Computed values

formula  space group  method  result
Cd2Zn3S3Se2  R3m  Stillinger-Weber (force field)  elastic constant C44 28.48 GPa; Poisson's ratio (Hill average) 0.304; longitudinal speed of sound in a polycrystal 4.891 km/s; transverse speed of sound in a polycrystal 2.597 km/s; elastic Debye temperature 305.0 K
SnCSi  No. 44  CHGNet 0.3.0 (machine-learned potential)  lowest optical phonon at the zone centre (negative if imaginary) 53.65 cm⁻¹